First-principles data

[r2SCAN] MgMnN2 in R-3m: calculated least direct gap = 1.24 eV
[r2SCAN+D4] Ga₄Se₃S in #186: shear modulus = 20 GPa, Young's modulus = 49 GPa
[HSE06+D3] HoHBr₂ in #194 (remark: 4f moments left out): net magnetic moment = 0.0 μB/atom
[r2SCAN] Na2ZnIn3 in R-3m: net magnetic moment = 0.0 μB/atom
[r2SCAN] Hf₅CuPb₃ in #193, (0001) face: work function = 3.6 eV
[G0W0 from r2SCAN (with r2SCAN's spin-orbit coupling added)] AgAlTeS in #9: calculated least direct gap by G0W0 with spin-orbit coupling = 2.66 eV, calculated excess of the least direct gap over the band gap by G0W0 with spin-orbit coupling = 0.00 eV
[r2SCAN] Fe₄Co₅ in #139: largest atomic moment = 2.96 μB, magnetisation = 2.36 T, size of the spin polarisation at Fermi level = 58 %, lead of parallel spins over the best other order = 225 meV per magnetic atom
[time-dependent r2SCAN] AgHg2AlS4 in I-42m: main peak of electron energy loss by TDDFT = 17.8 eV
[r2SCAN] ZrVO₄ in #13, (010) face: ionization energy = 5.7 eV
[r2SCAN+rVV10] aluminum monoselenide in #187: shear modulus = 19 GPa, Young's modulus = 46 GPa
[ensemble Monte Carlo (on r2SCAN's valleys corrected by HSE06)] Mg₂CdSe₃ in #9: fall of the electrons' velocity between the field of its maximum and twice that field = 34 %, maximum drift velocity of electrons = 1.76 10⁷ cm/s, field at which electrons reach 90% of their maximum velocity = 51 kV/cm, electron mobility along the field by Monte Carlo = 390 cm²/(V s), field at the electrons' peak velocity = 66 kV/cm, mean energy of electrons at 100 kV/cm = 0.819 eV
[r2SCAN] YMgCd in #189, (11-22) face: surface energy = 1.2 J/m2